We ran PET-OMAD-S (machine-learned potential) on InGaAl₈As₄P₆ (No. 6) (biaxial ε∥ = -1.5%, (001) plane) and found that its atomic volume is 21.4 Å3/atom.
We ran PET-OMAD-S+D3(BJ) (machine-learned potential) on SiN₂ (No. 205) (biaxial ε∥ = +2.4%, (001) plane) and found that its atomic volume is 7.5 Å3/atom.